Computed values

When a supported Ni cluster of 3 atoms on α-SiO$_{2}$(101) (cristobalite) with 4.9 single SiOH/nm² (lowest-energy structure found, unreacted with the surface) is calculated with rev-vdW-DF2 (remark: the same calculation in r2SCAN+rVV10 missed its lab check; may include a change of the surface itself; rests on an intact structure that is metastable against reacting with the surface; the flat form isn't level), the energy cost of splitting off one atom as an isolated adatom is 1.61 eV.